1. Ge4Si in I4_1/a: r2SCAN+rVV10 highest hole effective mass in any crystal direction 0.25 m_e, splitting between the top two valence bands at the VBM 0.00 eV, smallest splitting between the lowest and next conduction bands near the conduction band minimum 0.29 eV, minimum VB1–VB2 splitting over states near the VBM 0.00 eV, complexity factor Nv*K* for electrons 14.6